r2SCAN+rVV10 run on R-3m Sb(0001) on Fm-3m Rb2PbCl6(111) (remark: this method failed a lab check: work of separation) finished: W_sep = 0.61 J/m^2
r2SCAN+rVV10 run on NiSi2(110) on top of CoPt(100) finished: W_sep = 4.13 J/m^2, minimum interfacial distance = 2.48 angstrom, Φ(film) − Φ(substrate) = -0.08 eV
r2SCAN+rVV10 run on Pt(111) on top of FeAl3Si2(110) finished: W_sep = 4.47 J/m^2, minimum interfacial distance = 2.29 angstrom, Φ(film) − Φ(substrate) = 1.23 eV
r2SCAN+rVV10 run on HfGe2(010) on top of Ba2CaWO6(110) (remark: this method failed a lab check: work of separation) finished: W_sep = 1.66 J/m^2
r2SCAN+rVV10 run on CoSi(100) on top of PbSe(100) (remark: this method failed a lab check: work of separation) finished: W_sep = 1.39 J/m^2
r2SCAN+rVV10 run on Mg2PN3(100) on top of ZnTe(110) finished: W_sep = 0.41 J/m^2, minimum interfacial distance = 1.93 angstrom, interfacial dipole = -1.00 eV
r2SCAN+rVV10 run on LaSb(100) on top of Mo2N(001) finished: W_sep = 1.79 J/m^2, minimum interfacial distance = 2.46 angstrom, Φ(film) − Φ(substrate) = 0.21 eV
r2SCAN+rVV10 run on Ru(0001) on top of Mo3Si(111) finished: W_sep = 4.99 J/m^2, minimum interfacial distance = 2.52 angstrom, Φ(film) − Φ(substrate) = 1.20 eV
r2SCAN+rVV10 run on KAs(010) on top of InP(110) finished: W_sep = 0.50 J/m^2, minimum interfacial distance = 2.78 angstrom, interfacial dipole = -2.33 eV
r2SCAN+rVV10 run on hexagonal CdS(10-10) on top of Fe3Al2Si3(001) finished: W_sep = 1.41 J/m^2, minimum interfacial distance = 2.27 angstrom, interfacial dipole = 0.21 eV
r2SCAN+rVV10 run on RbErS2(0001) on top of SrMoO4(112) finished: W_sep = 0.26 J/m^2, minimum interfacial distance = 2.97 angstrom, interfacial dipole = -1.91 eV
r2SCAN+rVV10 run on Fddd TiSi2(111) on Pmmn Ag3Sn(100) finished: W_sep = 1.38 J/m^2, minimum interfacial distance = 2.44 angstrom, Φ(film) − Φ(substrate) = -0.05 eV